Compound	Case	Method	Remark	Binding energy offset of the zinc 2p3/2 photoemission peak from the substrate's own peak [eV]
wurtzite ZnO(10-10) face after fluorination to 11.9 F atoms per nm²	surface Zn atom (bonded to 2 O and 2 F, and to F of the adsorbate; 2.7 Å below the adsorbate-free surface's top heavy atom) beside reacted HF (split into F (on Zn) and H (on O)), adsorbed at a surface density of 0.75 × 10¹⁴ per cm²	PBEsol ΔSCF on r²SCAN+rVV10 geometries	its lab check passed, but had no case like this; the surface is metastable, as it has a lower form; other products may be lower	0.72